DFT-r2SCAN predicts that monoclinic Y2C2HCl [No. 8] has a logarithmic average phonon frequency ω_log in r2SCAN of 27.2 meV, a clean-limit London penetration depth (r2SCAN) of 66 nm, a clean-limit coherence length (r2SCAN) of 47 nm, a relative spread of the superconducting gap Δk across the Fermi surface in r2SCAN of 35 % and a r2SCAN-calculated λ × mean-squared phonon energy of 1763 meV². DFT-r2SCAN gives RbK7ZnSn [P3m1] a logarithmic average phonon frequency ω_log in r2SCAN of 6.1 meV and a r2SCAN-calculated λ × mean-squared phonon energy of 9 meV². DFT-r2SCAN predicts that rock-salt InTe has a logarithmic average phonon frequency ω_log in r2SCAN of 8.2 meV, a clean-limit London penetration depth (r2SCAN) of 40 nm, a clean-limit coherence length (r2SCAN) of 237 nm, a relative spread of the superconducting gap Δk across the Fermi surface in r2SCAN of 29 % and a r2SCAN-calculated λ × mean-squared phonon energy of 70 meV². DFT-r2SCAN predicts that hexagonal Ti2Mg3B10 [No. 191] has a logarithmic average phonon frequency ω_log in r2SCAN of 61.7 meV, a clean-limit London penetration depth (r2SCAN) of 51 nm, a clean-limit coherence length (r2SCAN) of 386 nm, a relative spread of the superconducting gap Δk across the Fermi surface in r2SCAN of 266 % and a r2SCAN-calculated λ × mean-squared phonon energy of 1942 meV². DFT-r2SCAN gives cubic BeTcSc2 [No. 225] a logarithmic average phonon frequency ω_log in r2SCAN of 20.1 meV, a clean-limit London penetration depth (r2SCAN) of 51 nm, a clean-limit coherence length (r2SCAN) of 104 nm, a relative spread of the superconducting gap Δk across the Fermi surface in r2SCAN of 9 % and a r2SCAN-calculated λ × mean-squared phonon energy of 437 meV². DFT-r2SCAN gives hexagonal Tc4ZrSc [No. 186] a logarithmic average phonon frequency ω_log in r2SCAN of 14.6 meV, a clean-limit London penetration depth (r2SCAN) of 76 nm, a clean-limit coherence length (r2SCAN) of 13 nm, a relative spread of the superconducting gap Δk across the Fermi surface in r2SCAN of 26 %, a r2SCAN-calculated λ × mean-squared phonon energy of 363 meV² and a clean-limit depairing current density of 140 MA/cm². DFT-r2SCAN predicts that cubic Pb3TlNi4Zr4 [No. 215] has a logarithmic average phonon frequency ω_log in r2SCAN of 13.9 meV and a r2SCAN-calculated λ × mean-squared phonon energy of 80 meV². DFT-r2SCAN gives orthorhombic RhOsAs2 [No. 31] a logarithmic average phonon frequency ω_log in r2SCAN of 8.3 meV, a clean-limit London penetration depth (r2SCAN) of 82 nm, a clean-limit coherence length (r2SCAN) of 199 nm, a relative spread of the superconducting gap Δk across the Fermi surface in r2SCAN of 72 % and a r2SCAN-calculated λ × mean-squared phonon energy of 102 meV². DFT-r2SCAN gives La4PtZn [Pmn21] a logarithmic average phonon frequency ω_log in r2SCAN of 6.2 meV, a clean-limit London penetration depth (r2SCAN) of 114 nm, a clean-limit coherence length (r2SCAN) of 32 nm, a relative spread of the superconducting gap Δk across the Fermi surface in r2SCAN of 14 % and a r2SCAN-calculated λ × mean-squared phonon energy of 66 meV². DFT-r2SCAN predicts that trigonal Os2TcZr3 [No. 164] has a logarithmic average phonon frequency ω_log in r2SCAN of 18.5 meV and an electron–phonon coupling constant times mean square phonon energy of 51 meV². DFT-r2SCAN gives tetragonal CuCa2H6 [No. 139] a logarithmic average phonon frequency ω_log in r2SCAN of 57.7 meV, a clean-limit London penetration depth (r2SCAN) of 61 nm, a clean-limit coherence length (r2SCAN) of 47 nm, a relative spread of the superconducting gap Δk across the Fermi surface in r2SCAN of 82 % and a r2SCAN-calculated λ × mean-squared phonon energy of 4185 meV². DFT-r2SCAN gives tetragonal TiSiS [No. 129] a logarithmic average phonon frequency ω_log in r2SCAN of 32.0 meV and a r2SCAN-calculated λ × mean-squared phonon energy of 157 meV². DFT-r2SCAN gives Li3MgPb4 [Im-3m] a logarithmic average phonon frequency ω_log in r2SCAN of 5.3 meV, a clean-limit London penetration depth (r2SCAN) of 32 nm, a clean-limit coherence length (r2SCAN) of 291 nm, a relative spread of the superconducting gap Δk across the Fermi surface in r2SCAN of 30 % and a r2SCAN-calculated λ × mean-squared phonon energy of 91 meV². DFT-r2SCAN predicts that rhombohedral Mo2ScB6 [No. 166] has a logarithmic average phonon frequency ω_log in r2SCAN of 26.3 meV, a clean-limit London penetration depth (r2SCAN) of 47 nm, a clean-limit coherence length (r2SCAN) of 63 nm, a relative spread of the superconducting gap Δk across the Fermi surface in r2SCAN of 38 % and a r2SCAN-calculated λ × mean-squared phonon energy of 1142 meV². DFT-r2SCAN predicts that tetragonal MoNb2Si2 [No. 127] has a logarithmic average phonon frequency ω_log in r2SCAN of 21.5 meV, a clean-limit London penetration depth (r2SCAN) of 64 nm, a clean-limit coherence length (r2SCAN) of 158 nm, a relative spread of the superconducting gap Δk across the Fermi surface in r2SCAN of 26 % and a r2SCAN-calculated λ × mean-squared phonon energy of 346 meV². DFT-r2SCAN predicts that A15 SnNb3 has a logarithmic average phonon frequency ω_log in r2SCAN of 13.1 meV, a clean-limit London penetration depth (r2SCAN) of 95 nm, a clean-limit coherence length (r2SCAN) of 4 nm, a relative spread of the superconducting gap Δk across the Fermi surface in r2SCAN of 39 % and a r2SCAN-calculated λ × mean-squared phonon energy of 476 meV². DFT-r2SCAN predicts that cubic RhLaH3 [No. 221] has a logarithmic average phonon frequency ω_log in r2SCAN of 18.8 meV, a clean-limit London penetration depth (r2SCAN) of 44 nm, a clean-limit coherence length (r2SCAN) of 195 nm, a relative spread of the superconducting gap Δk across the Fermi surface in r2SCAN of 21 % and a r2SCAN-calculated λ × mean-squared phonon energy of 1862 meV². DFT-r2SCAN predicts that orthorhombic CuPtSi [No. 62] has a logarithmic average phonon frequency ω_log in r2SCAN of 11.4 meV, a clean-limit London penetration depth (r2SCAN) of 49 nm, a clean-limit coherence length (r2SCAN) of 1213 nm and a r2SCAN-calculated λ × mean-squared phonon energy of 170 meV². DFT-r2SCAN gives orthorhombic Au2PtNiBa4 [No. 25] a logarithmic average phonon frequency ω_log in r2SCAN of 6.9 meV and an electron–phonon coupling constant times mean square phonon energy of 23 meV². DFT-r2SCAN gives MoB4 [R-3m] a logarithmic average phonon frequency ω_log in r2SCAN of 39.8 meV and a r2SCAN-calculated λ × mean-squared phonon energy of 938 meV². DFT-r2SCAN predicts that TcRu2Si2 [I4mm] has a logarithmic average phonon frequency ω_log in r2SCAN of 20.0 meV, a defect-free London length λL of 53 nm, a clean-limit coherence length (r2SCAN) of 80 nm, a relative spread of the superconducting gap Δk across the Fermi surface in r2SCAN of 85 % and a r2SCAN-calculated λ × mean-squared phonon energy of 340 meV². DFT-r2SCAN gives orthorhombic IrLi2N [No. 71] a logarithmic average phonon frequency ω_log in r2SCAN of 13.6 meV, a clean-limit London penetration depth (r2SCAN) of 34 nm, a clean-limit coherence length (r2SCAN) of 5513 nm, a relative spread of the superconducting gap Δk across the Fermi surface in r2SCAN of 238 % and a r2SCAN-calculated λ × mean-squared phonon energy of 540 meV². DFT-r2SCAN predicts that cubic Os2KO6 [No. 225] has a logarithmic average phonon frequency ω_log in r2SCAN of 44.4 meV and a r2SCAN-calculated λ × mean-squared phonon energy of 697 meV². DFT-r2SCAN predicts that tetragonal TlLi6Ge [No. 123] has a logarithmic average phonon frequency ω_log in r2SCAN of 10.4 meV, a clean-limit London penetration depth (r2SCAN) of 47 nm, a clean-limit coherence length (r2SCAN) of 248 nm, a relative spread of the superconducting gap Δk across the Fermi surface in r2SCAN of 47 %, a r2SCAN-calculated λ × mean-squared phonon energy of 308 meV² and a μ₀H_c(0 K) of 22 mT.